Calculated properties

When a regular Si atom (as a self-trapping site) near the interface of SiO2 on Si(001) (model 4) (1.9 Å into the amorphous SiO2 from interface 1, at a site bonded to 4 O, Fermi level at the VBM of Si) is calculated with hybrid DFT (HSE06) (remark: one site in one model; not checked against measurements), the formation energy from the neutral site as built (charge 0) is 0.00 eV.